crystal	space group	theory	optical dielectric constant calculated with r2SCAN
rhombohedral LiBi2VO6	R3	r2SCAN	6.39
B6As	R-3m	r2SCAN	7.41